Task: estimate the PET-MAD-S 1.6 (machine-learned potential) result for Hf3Rh6ZnGa2 [Immm].
Answer: formation energy from the elements -0.92 eV/atom

Task: estimate the MACE-MPA-0 (machine-learned potential) result for Ta6As5P [P-62m, no. 189].
Answer: V/N 17.0 A^3/atom

Task: estimate the EAM (force field) result for W3Fe5 [P4/mmm, no. 123] (P = 4.5 GPa).
Answer: wavenumber of the lowest-lying optical phonon at the Brillouin zone centre (negative if imaginary) 78.48 cm^-1

Task: estimate the rMGGAC result for NaH2N [P-42_1m, no. 113].
Answer: calculated bandgap 3.47 eV

Q: What does DFT-PBEsol give for LaCo2B2 [I4/mmm] (-1% biaxial strain in the (001) plane)?
A: The ρλ product along [001] is 10.54 10⁻¹⁶ Ω m², the E_strained − E_unstrained is 2.710 meV atom⁻¹ and the mean in-plane stress σ∥ (positive = tensile) is -3.359 GPa.

Q: What does PET-OMat-S+D3(BJ) (machine-learned potential) give for digallium pentatelluride (Ga2Te5) [Cmc2_1, no. 36]?
A: The formation energy from the elements is -0.21 eV/atom.

Task: estimate the DFT-r2SCAN result for MgB2C2 [Pnnm, no. 58].
Answer: formation energy from the elements -0.28 eV/atom

Q: What does BLYP give for Rb2PbZnF6 [Fm-3m] (at 7.5 GPa)?
A: The V/N is 16.8 A^3/atom.

Q: What does DFT-r2SCAN give for YTiIr2 [P4/mmm, no. 123]?
A: The phonon-limited basal-plane resistivity at 300 K is 35.52 μΩ-cm, the phonon contribution to the c-axis resistivity at 300 K is 33.60 μΩ-cm, the electron-phonon coupling parameter is 0.689 and the mean free path of electrons at 300 K is 5.476 nm.

Task: estimate the CAM-B3LYP result for In2Ga2PAs3 [P3m1] (+3.6% uniaxial strain along [0001]).
Answer: calculated bandgap 2.44 eV

Q: What does DFT-PBEsol give for alpha-aluminum arsenate?
A: The wavenumber of the lowest-lying optical phonon at the Brillouin zone centre (negative if imaginary) is 45.91 cm^-1, the mean clamped-ion dielectric constant is 2.731, the n_avg (long-wavelength limit, mean over directions) is 1.653 and the birefringence Δn (ne − no) is 0.016.
Experimentally, it has a refractive index of 1.596 (trigonal, at 589.6 nm).

Q: What does MACE-MPA-0 (machine-learned potential) give for MoAu2Ag [P4/mmm]?
A: The V/N is 17.1 A^3/atom.

Q: What does PET-OMat-S (machine-learned potential) give for Ti2ZnN [R-3m, no. 166] (remark: without LO-TO splitting)?
A: The highest optical phonon frequency at Γ is 608 cm^-1.

Task: estimate the PET-OMat-S (machine-learned potential) result for TlGeSbCl6 [P312, no. 149].
Answer: c44 5.26 GPa, Poisson's ratio (Voigt–Reuss–Hill average) 0.356, longitudinal wave speed cL in a polycrystal 2.461 km s⁻¹, vt (polycrystal) 1.163 km s⁻¹ and elastic-constant Debye temperature TD 120.9 K

Task: estimate the MACE-MPA-0 (machine-learned potential) result for Sn3Si3GeC3 [Cm, no. 8] (remark: doubtful: the cell and its end members may not have kept one structure).
Answer: enthalpy of mixing ΔH_mix from the Cm end members Sn3Si4C3 and Sn3Ge4C3 25.54 meV atom⁻¹

Task: estimate the DFT-PBEsol result for CaLuS2 [R-3m].
Answer: c13 57.72 GPa, c33 135.5 GPa, c44 74.05 GPa, Drude plasma energy ħω_p averaged over directions 5.049 eV, ħω_p,ab 5.359 eV and c-axis Drude plasma frequency 4.363 eV

Task: estimate the DFT-PBEsol result for YHgO6I [P312, no. 149].
Answer: V/N 13.6 A^3/atom

Q: What does BEEF-vdW give for L12 CrPt3 (ε_biax = +0.75% in the (001) plane) (remark: without LO-TO splitting)?
A: The highest optical phonon frequency at Γ is 189 cm^-1.

Task: estimate the DFT-PBEsol result for Cs2ZnGeTe4 [I-42m] (remark: doubtful).
Answer: mean clamped-ion dielectric constant 7.533 and n_avg (long-wavelength limit, mean over directions) 2.745

Task: estimate the DFT-r2SCAN result for indium niobate (InNbO4) [Pnc2, no. 30] (ε_biax = +2.4% in the (001) plane).
Answer: longest O–neighbour distance in the first coordination sphere 2.200 Å and lattice strain perpendicular to the (001) planes -2.378 %

Task: estimate the PET-OMat-S (machine-learned potential) result for HfRhAu2 [P4/mmm, no. 123].
Answer: B0 176 GPa

Q: What does r2SCAN+rVV10 give for B4NP3 [P3m1, no. 156]?
A: The calculated direct gap Eg,dir is 0.713 eV.

Q: What does DFT-HSE06 give for SrCuAsF [P4/nmm, no. 129] ([100]–[001] shear strain: +3.38%)?
A: The DOS within ~0.2 eV of EF is 0.298 states/eV per atom, the E_strained − E_unstrained is 2.569 meV atom⁻¹ and the shear stress is 1.332 GPa.

Q: What does DFT-HSE06 give for zirconium trialuminide (ZrAl3) [R-3m, no. 166]?
A: The calculated bandgap is 0.00 eV.
In the lab, ZrAl3 (tetragonal, I4/mmm) shows a band gap of 0 eV (a metal, no gap).

Task: estimate the DFT-r2SCAN result for Sb2Te2SeS [P-1, no. 2].
Answer: Poisson's ratio (Voigt–Reuss–Hill average) 0.287, longitudinal wave speed cL in a polycrystal 1.854 km s⁻¹, vt (polycrystal) 1.013 km s⁻¹ and elastic-constant Debye temperature TD 105.7 K

Q: What does r2SCAN+rVV10 give for CoAlGe [P4/nmm]?
A: The magnetic moment is 0.19 μB per atom.

Q: What does DFT-PBEsol give for ZrIr2Pt [P4/mmm, no. 123]?
A: The B0 is 284 GPa.

Task: estimate the DFT-r2SCAN result for Ge3Pb3C2 [Cm, no. 8].
Answer: calculated density 8.202 g/cm^3, average nearest-neighbor distance 2.240 Å, b 3.431 Å, lattice parameter c 9.626 Å, β angle of the conventional unit cell 117.3 degrees and average Pb-site bond length (first coordination sphere) 2.310 Å

Q: What does HISS+SOC give for CaRh3Ga2 [P6/mmm, no. 191]?
A: The calculated bandgap is 0.00 eV.

Task: estimate the DFT-PBEsol result for Mg5ZnS3Se3 [R3].
Answer: V/N 23.7 A^3/atom

Q: What does DFT-r2SCAN give for WMoO6 [R3m] (at 8 GPa) (remark: without LO-TO splitting)?
A: The highest optical phonon frequency at Γ is 1112 cm^-1.

Q: What does HSE06+D3(BJ) give for lithium fluorosulfonate (LiSO3F) [C2/m, no. 12] (+1.5% (001) biaxial strain, out-of-plane dimension fixed)?
A: The calculated direct gap Eg,dir is 8.110 eV, the E_strained − E_unstrained is 1.029 meV atom⁻¹ and the mean in-plane stress σ∥ (positive = tensile) is 0.846 GPa.